Crystal; Space group; Case; Method; Calculated energy gap [eV]
Mo2Nb2Hf2C5; Cm; -0.8% (001) biaxial strain; GGA-PBEsol; 0.00
In3P2Sb; P3m1; -1% (0001) biaxial strain; HSE; 0.00
HfGeO4; P-4m2; -; HSE06@PBE; 2.28
HfSi2O6; C222; -; WC; 5.09